the relaxation of a second structure type (r²SCAN) run on ThIrBi (space group F-43m) finished: calculated change of the functional's gap to the ZrBeSi-type form = 0.00 eV, change of volume to the ZrBeSi-type form = -6.3 %
the relaxation of a second structure type (r²SCAN) run on half-Heusler ScPtSb finished: calculated change of the functional's gap to the ZrBeSi-type form = -0.75 eV, change of volume to the ZrBeSi-type form = -3.5 %
the relaxation of a second structure type (r²SCAN) run on MgCuP (space group F-43m) finished: calculated change of the functional's gap to the ZrBeSi-type form = -0.44 eV, change of volume to the ZrBeSi-type form = 0.3 %
the relaxation of a second structure type (r²SCAN) run on NbCoSn half-Heusler finished: calculated change of the functional's gap to the ZrBeSi-type form = -1.17 eV, change of volume to the ZrBeSi-type form = -5.8 %
the relaxation of a second structure type (r²SCAN) run on LiSiB (space group F-43m) finished: calculated change of the functional's gap to the ZrBeSi-type form = -0.34 eV, change of volume to the ZrBeSi-type form = 27.4 %
the relaxation of a second structure type (r²SCAN) run on ThRhSb (space group F-43m) finished: calculated change of the functional's gap to the ZrBeSi-type form = -0.91 eV, change of volume to the ZrBeSi-type form = -5.7 %
the relaxation of a second structure type (r²SCAN) run on ZrRhAs (space group F-43m) finished: calculated change of the functional's gap to the ZrBeSi-type form = -1.48 eV, change of volume to the ZrBeSi-type form = -5.9 %
the relaxation of a second structure type (r²SCAN) run on half-Heusler TiNiSn finished: calculated change of the functional's gap to the ZrBeSi-type form = -0.54 eV, change of volume to the ZrBeSi-type form = -7.5 %
the relaxation of a second structure type (r²SCAN) run on half-Heusler LiCdP finished: calculated change of the functional's gap to the ZrBeSi-type form = -0.57 eV, change of volume to the ZrBeSi-type form = -0.2 %